Calculated properties

PBEsol on rescaled r²SCAN geometries predicts that an isolated 0.73 nm thick (111) slab of Mo (Im-3m, cubic) (8 atomic layers, with 5.8 N atoms/nm² adsorbed in an ordered layer on the top face, 300 K, current along [10-1]) (remark: not checked against measurements) has a Sharvin conductance per unit width with EF shifted by -0.2 eV of 5.25 G₀/nm, a Sharvin conductance per unit width with EF shifted by -0.1 eV of 5.36 G₀/nm, a Sharvin conductance per unit width with EF shifted by +0.1 eV of 3.56 G₀/nm and a Sharvin conductance per unit width with EF shifted by +0.2 eV of 5.58 G₀/nm. RPBE ΔSCF on r²SCAN+rVV10 geometries predicts that a surface Ti atom (bonded to 5 N, and to N of the adsorbate; 0.2 Å above the adsorbate-free surface's top heavy atom) beside intact adsorbed NO on clean TiN(100) surface (coverage 0.86 per nm²) (remark: its lab check passed, but had no case like this) has a Ti 2p3/2 relative binding energy (substrate line set to zero) of -0.15 eV. LAK on r²SCAN geometries predicts that an O atom (bonded to 2 In and 1 Ga; 2.77 Å from the defect) at interstitial H (charge +1; as a hydroxyl; nearest metals Zn at 2.3 Å, Ga at 2.4 Å, Zn at 2.4 Å, In at 2.6 Å and Zn at 2.7 Å) in amorphous InGaZnO4 cooled from the melt at 3 K/ps (remark: such values missed their lab check; a learned potential made the glass) has a NQCC C_Q for ¹⁷O of 3.84 MHz. r²SCAN-D4//ωB97X-D3(BJ) predicts that gaseous WOCl⁺ (triplet, cation of: chlorooxotungsten) (remark: the singlet is spin-contaminated, so the true gap is probably about twice this) has an E(singlet) − E(triplet) of 0.22 eV. LAK on r²SCAN geometries gives an O atom (bonded to 2 Ga and 1 Zn; 3.17 Å from the defect) at interstitial H (charge -1; as H on metal; nearest metals In at 1.8 Å, Zn at 2.2 Å, Zn at 2.9 Å, Zn at 2.9 Å and Ga at 3.1 Å) in amorphous In-Ga-Zn oxide (In:Ga:Zn = 1:3:2) (remark: such values missed their lab check; a learned potential made the glass; usually not the lowest form at this charge; includes a lasting rearrangement of the glass) a NQCC C_Q for ¹⁷O of 4.18 MHz. ωB97M-V without VV10//ωB97X-D3(BJ) gives gaseous GaBr3(NCMe) (name: (acetonitrile)tribromogallium) (remark: not checked against measurements) an isotropic static electronic polarizability of 18.6 Å3. DFT (r2SCAN) predicts that rhombohedral InGaZnO4 (R3m) with Ce substituting for 11.1% of the Ga (1.4×10²¹ dopants per cm³) (crystal with Ga and Zn in separate layers, periodic array of neutral dopants, at the undoped r2SCAN lattice, no spin-orbit coupling) (remark: not checked against measurements; dopant states pin the Fermi level, so the carrier count is an estimate) has a mean energy of the second-lowest majority-spin Ce f level in the conduction band (above the valence band edge) of 3.44 eV, a bottom of the second-lowest majority-spin Ce f level in the conduction band (above the valence band edge) of 3.28 eV, a top of the second-lowest majority-spin Ce f level in the conduction band (above the valence band edge) of 3.76 eV, a filling of the second-lowest majority-spin Ce f level in the conduction band of 0.0 % and a share on Ce of the second-lowest majority-spin Ce f level in the conduction band of 93 %. DFT (r2SCAN) gives wurtzite Al0.75Sc0.25N with B on 8.33% of the cation sites (stress-free, one quasi-random Al32Sc12B4N48 cell, lowest unconstrained path found for polarization reversal in 48 formula units) (remark: not checked against measurements) a ΔEsw (switching barrier) of 50.1 meV per formula unit. optB88-vdW//rev-vdW-DF2 predicts that the dissociation of adsorbed C2H5 into adsorbed CH3CH and H on Pt(111) (remark: the same calculation in rev-vdW-DF2 missed its lab check) has an energy barrier for the surface reaction from the adsorbed initial state of 0.83 eV. scalar-relativistic r²SCAN predicts that a neutral Cd atom interacting with a neutral Sn atom in vacuum (lowest electronic state found, spin-unrestricted) has an excess of α over β electrons at an interatomic distance of 0.35 Å of 2, an excess of α over β electrons at an interatomic distance of 0.4 Å of 2, an excess of α over β electrons at an interatomic distance of 0.45 Å of 2, an excess of α over β electrons at an interatomic distance of 0.6 Å of 0.00, an excess of α over β electrons at an interatomic distance of 0.7 Å of 0.00 and an excess of α over β electrons at an interatomic distance of 0.8 Å of 0.00. r²SCAN+rVV10 predicts that the reaction Si2Cl6(g) → Si2Cl5* + Cl* (dissociative adsorption) at two bonded surface atoms (bare Si and bare Si) on silicon (110) passivated with hydrogen except at the sites involved (1.25 nm² cell) (remark: this method missed its lab check on barriers) has an E(TS) − E(adsorbed reactants) of 0.28 eV, a ΔETS (vs. separated reactants) of -0.14 eV, an Ea (reverse) of 2.12 eV and an overall barrier height, max(Ej − Ei) over all states i and later states j of 0.28 eV. PBEsol ΔSCF on r²SCAN+rVV10 geometries gives an F atom (bonded to Al and Ru of the surface) of reacted SiF4 (split into F3Si (on Ru) and F (on Al and Ru)) on bare RuAl(110) (coverage 1.00 per nm²) (remark: its lab check passed, but had no case like this; other products may be lower) a binding energy of the F 1s photoemission line (zero at the Fermi level, calibrated using one measured line) of 684.30 eV. ωB97M-V without VV10//ωB97X-D3(BJ) gives gaseous CH3Br (name: bromomethane) a μ of 1.82 D and an isotropic static electronic polarizability of 5.50 Å3. TASK predicts that V_O–H complex near the a-Al2O3/a-InGaZnO4 interface (5.1 Å into the amorphous Al2O3 from interface 1) (remark: one site in one model; the passivant doesn't stay bonded at the defect; the same calculation in HSE06 missed its lab check) has a Fermi level above the amorphous InGaZnO4 VBM at which charge states +3 and +1 have equal formation energy of 1.91 eV. transition-state theory on rev-vdW-DF2//r²SCAN+rVV10 predicts that the reaction Hf(NMe2)4 → C8H23HfN4* + H* (by C-H scission; Hf(NMe2)4 = tetrakis(dimethylamido)hafnium) at a full inhibitor layer of benzenethiol (bound by PhSH → C6H5* + S* + ½ H2; 2.0 per nm²), less one molecule per cell, on bare tungsten(110) (1.48 nm² cell, gas at 10 Pa) (remark: not checked against measurements; assumes that the H is carried off; with estimated vibrations) has a lg(r_net / s⁻¹) per site, competing pathways excluded, T = 150 °C of 3.9, a lg(r_net / s⁻¹) per site, competing pathways excluded, T = 250 °C of 2.2 and a lg(r_net / s⁻¹) per site, competing pathways excluded, T = 350 °C of 0.8. a collision-limit estimate on CCSD(T)//PBE0-D3(BJ) gives the gas-phase reaction ZrPh(NMe2)3 → Zr(NMe2)3 + Ph (remark: not checked against measurements) an upper-limit estimate of log10(k∞ / s⁻¹) at T = 200 °C of -20.7, an upper-limit estimate of log10(k∞ / s⁻¹) at T = 300 °C of -13.7 and an upper-limit estimate of log10(k∞ / s⁻¹) at T = 400 °C of -8.9.